DFT (r2SCAN) gives the point defect Si$_\text{Ge}$ in AlFe$_{2}$Ge [Fm$\bar{3}$m, No. 225] (site fraction 1/8) a density of states N(E) averaged over approximately E$_{F}$ ± 0.4 eV of 0.755 states/eV per atom, a spin polarization near the Fermi level of -27.47 % and a highest spin magnetic moment among all atomic sites of 0.203 μB. GW (G0W0@r2SCAN) predicts that the (001) surface of BaAg2HfSe4 [I222] (4.2 Å film) has a calculated min. direct gap of 4.774 eV. DFT (LDA) gives the point defect Al$_\text{In}$ in In$_{2}$Ti$_{8}$C$_{3}$N$_{3}$ [P$\bar{3}$m1, No. 164] (dopant: Al, 12.5%) a density of states N(E) averaged over approximately E$_{F}$ ± 0.4 eV of 0.348 states/eV per atom. hybrid DFT (HSE06) gives a (100)-oriented Co$_{4}$HfAs$_{2}$ surface [P4$_{2}$/mnm, No. 136] (10.4 Å thick film) (remark: doubtful) a work function Φ of 4.61 eV. DFT-PBEsol predicts that RuY$_{6}$O$_{12}$ [R$\bar{3}$, No. 148] has a density of states N(E) averaged over approximately E$_{F}$ ± 0.4 eV of 0.242 states/eV per atom, a spin polarization near the Fermi level of 81.69 % and a highest spin magnetic moment among all atomic sites of 1.131 μB. r2SCAN+rVV10 predicts that the point defect F$_\text{i}^{0}$ in PtSn$_{2}$Se$_{6}$ [P$\bar{3}$1m, No. 162] (simulation box of 27 atoms) has a maximum host-atom displacement of 1.009 Å. DFT (LDA) predicts that the point defect Na$_\text{Si}$ in α-quartz SiO$_{2}$ [P3$_{2}$21, No. 154] (site fraction 1/9) has a net spin magnetization integrated over the cell of 1 μB and a highest spin magnetic moment among all atomic sites of 0.279 μB. HSEsol predicts that a (010)-oriented Cd$_{2}$Sr$_{3}$P$_{4}$ surface [C2/m, No. 12] (8.6 Å thick film) has a calculated min. direct gap of 0.803 eV. PET-OMAD-S (machine-learned potential) predicts that Ag$_{7}$PtPd [P$\bar{6}$, No. 174] has a formation energy per atom of 0.04 eV per atom. HSEsol gives a (100)-oriented WTi$_{5}$Ge$_{2}$Si$_{2}$ surface [Cmmm, No. 65] (5.3 Å thick film) (remark: doubtful: it includes the strain energy of another functional's geometry) a surface energy σ of 2.16 J/m2. DFT (r2SCAN) gives the (010) surface of HfTiSi2O8 [Immm] (9.4 Å film) a surface energy σ of 1.13 J/m2. MACE-MPA-0 (machine-learned potential) predicts that the point defect Pd$_\text{Ge}^{0}$ in MnPdLaGe$_{2}$ [I$\bar{4}$m2, No. 119] (25 atoms per supercell, pure elements as reference) has a ΔE$_{f}$ of 0.71 eV. MGGAC predicts that Ga2AlAsSe3 [Cm] has a calculated electronic band gap of 1.54 eV. DFT (r2SCAN) predicts that the point defect Pb$_\text{Sn}$ in SnMnAg$_{2}$S$_{4}$ [I$\bar{4}$2m, No. 121] (site fraction 1/4) has an energy of substitution of 0.98 eV. DFT-PBEsol predicts that the point defect In$_\text{Si}$ in FeCu$_{2}$SiS$_{4}$ [Pmn2$_{1}$, No. 31] (site fraction 1/4) has an energy of substitution of 0.62 eV. TASK gives the point defect Co$_\text{Si}$ (6-fold site) in benitoite-type BaSi$_{4}$O$_{9}$ (site fraction 1/8) a net spin magnetization integrated over the cell of 5 μB and a highest spin magnetic moment among all atomic sites of 3.419 μB.